Crystal	Space group	System	Method	Remark	Result
the reaction Ir(acac)(CO)2* → Ir(CO)2* + acac* on Ir(211) precovered with 7.7 CO per nm²	-	1.82 nm² cell, acac: acetylacetonate	harmonic transition-state theory on r²SCAN+rVV10//rev-vdW-DF2	the same calculation in rev-vdW-DF2 missed its lab check on clean surfaces' barriers; may be too fast, as any rise to the separated fragments isn't counted	log10 γ (reaction probability per gas-phase collision with the surface, no blocking by the layer, 300 °C) 0.0
SiO2 (amorphous, F coverage 4.1 nm⁻²)	-	etch step (*O)3SiF + CH3F(g) → (*O)2SiF2 + *OCH3 (CH3F breaking the Si-O back bond), central Si with r(Si–F) = 1.56 Å and r(Si–O) = 1.61, 1.62, 1.64 Å before reaction, scissile bond 1.61 Å, A_cell = 1.45 nm²	HSE06-D3(BJ)//r²SCAN+rVV10	not checked against measurements; one patch of a glass that a learned potential made; one site of one small amorphous model; other bonds change too; the surface is metastable, as it has a lower form	reaction energy ΔE_r (product relative to isolated reactants) 0.73 eV
(Ba, Zr) co-substituted perovskite SrTiO3 (1 Ba on Sr sites and 1 Zr on Ti sites per 8 formula units)	-	1 SQS cell, stress = 0	HSE06 on r²SCAN+rVV10 geometries	not checked against measurements	excess energy over a mechanical mixture of 0.875 perovskite SrTiO3 and 0.125 perovskite BaZrO3 78.3 meV per formula unit
Hf(NEtMe)4 adsorbed on chlorinated monoclinic HfO2(-111), with 2.3 terminal Cl and 6.9 bridging Cl per nm²	-	associative (non-dissociative) adsorption at 0.76 nm⁻²	r²SCAN+rVV10	not checked against measurements	adsorption energy (negative if bound) -0.87 eV
gas-phase ligand exchange W((CH3)3CN)2(N(CH3)2)2 + Si2H6 → WH((CH3)3CN)2(N(CH3)2) + CH3N(CH3)SiH2SiH3	-	-	PBE0-D3(BJ)//ωB97X-D3(BJ)	not checked against measurements	enthalpic barrier at 298 K from infinitely separated reactants along the singlet reaction path 29.7 kJ/mol
SiHI2 adsorbed on Sc/Si-terminated ScSi(010) (axes c < a < b)	-	-	rev-vdW-DF2	some starts fell apart, so it may be short-lived	net QTAIM charge on the adsorbate -1.02 e; ΔΦ_ads at an area of 1.16 nm² per adsorbate 0.77 eV; highest harmonic vibrational frequency of the adsorbate 1989 cm^-1
surface dissociation step CHOH* + * → HCO* + H* on Al/Ru-terminated RuAl(110)	-	-	harmonic transition-state theory on optB88-vdW//rev-vdW-DF2	the same calculation in rev-vdW-DF2 missed its lab check on barriers; further bonds break past the saddle	log₁₀ of the forward rate constant k_f (s⁻¹) at 200 °C 7.2; log₁₀ of the forward rate constant k_f (s⁻¹) at 300 °C 8.3; log₁₀ of the forward rate constant k_f (s⁻¹) at 400 °C 9.1; lg(k_rev/s⁻¹) at 300 °C, site-normalised, unit coverages -0.1
non-crystalline In–Ga–Zn oxide with [In]:[Ga]:[Zn] = 5:1:6	-	Ga atom (bonded to 4 O; 3.92 Å from the defect) at an O vacancy (charge 0; the missing O was bonded to 4 Zn; nearest metals Zn at 1.6 Å, Zn at 1.6 Å, Zn at 1.7 Å, Zn at 2.1 Å and Ga at 3.5 Å)	LAK on r²SCAN geometries	such values missed their lab check; a learned potential made the glass	⁷¹Ga C_Q -11.0 MHz
reaction Al(CH3)2Cl* → Al(CH3)Cl* + CH3* on Al/Sc-terminated Al3Sc(111) precovered with 2.5 (MeCp) per nm²	-	supercell area of 2.03 nm²	RPBE//rev-vdW-DF2	the surface itself rearranges; the layer rearranges into a higher form than its reference, and a lower one may exist; may include a further rebuilding of the surface; the clean surface's cell may differ in width	transition-state energy relative to that on the clean surface, both referenced to the gas phase 1.31 eV
cubic La2O3	Ia-3	B on O's site	r²SCAN	-	d_min(B–O), q = +2 1.39 angstrom; displacement of B from the lattice site in charge state +2 2.51 angstrom; d_min(B–O), q = 0 1.44 angstrom; displacement of B from the lattice site in charge state 0 1.93 angstrom; d_min(B–O), q = -1 1.55 angstrom; displacement of B from the lattice site in charge state -1 1.92 angstrom
amorphous-phase TiSi2O6	-	one triplet O2 molecule, lowest-energy solute site in one amorphous cell, centred 3.11 Å from the nearest atom of the solute-free host, minimum solute–host separation r(O–O) = 3.11 Å	rev-vdW-DF2 on r²SCAN+rVV10 geometries	not checked against measurements; a learned potential made the glass; the search can miss sites where the gas takes an electron or reacts	solution energy (relative to the free gas, negative if bound) -0.27 eV
non-crystalline In–Ga–Zn oxide with [In]:[Ga]:[Zn] = 2:1:1	-	O atom (bonded to 2 In and 2 Ga; to 2 In and 1 Ga without the defect; 2.93 Å from the defect) at an O vacancy with one H 2.9 Å away (charge -1; as H on metal; the missing O was bonded to 2 In, 1 Ga and 1 Zn; the metals nearest to the vacant site are Ga at 1.6 Å, In at 1.9 Å, Zn at 2.3 Å, In at 2.3 Å and Zn at 3.0 Å)	HSE06 on r²SCAN geometries	such values missed their lab check; a learned potential made the glass; it may ionize in a larger cell; metals trap two of the electrons, and in HSE06 such forms are almost never as stable as charge +1	oxygen-17 quadrupolar coupling C_Q -2.43 MHz